Computed values

Crystal & Symmetry & Functional & Remark & Enthalpy of mixing ΔH_mix from the Cm end members BiSbSTe2 and BiSbSSe2 [meV per atom] \\
\hline
BiSbSTeSe & Cm, no. 8 & HSEsol & doubtful: it includes the strain energy of another functional's geometry & -10.30 \\
Bi2Sb2S2Te3Se & Cm & LDA & doubtful: it includes the strain energy of another functional's geometry & 15.78 \\